trigonal Ti2RuSi (P31m, #157), no spin by r2SCAN meta-GGA → calculated band gap 0.00 eV